1. NiPd3Au4 (I4/mmm, no. 139): DFT-r2SCAN formation energy -0.04 eV/atom
2. Ti5Pd6Zn (Immm, no. 71): DFT-r2SCAN formation energy -0.56 eV/atom
3. BaYAu2Sb2 (P-3m1, no. 164): r2SCAN+rVV10 formation energy -0.97 eV/atom
4. RuIr5Ga6 (Immm): DFT-r2SCAN formation energy -0.47 eV/atom
5. BaSrH3Br (P3m1, no. 156): DFT-r2SCAN formation energy -1.14 eV/atom
6. ordered Ba0.8Sr0.2 (R-3m, no. 166): DFT-r2SCAN formation energy -0.02 eV/atom
7. AlCm3TiS7 (P63, no. 173): DFT-r2SCAN formation energy -1.96 eV/atom
8. SrIn2Ga2 (I4/mmm): DFT-r2SCAN formation energy -0.44 eV/atom
9. Pd3Cu2Si (Cmmm, no. 65): DFT-r2SCAN formation energy -0.35 eV/atom
10. RbHgCdBr5 (C2/c): r2SCAN+rVV10 formation energy -1.07 eV/atom
11. UAs2S6 (P42/m, no. 84): r2SCAN+rVV10 formation energy -0.58 eV/atom
12. La2NiScS5 (Cmc21): DFT-r2SCAN formation energy -2.05 eV/atom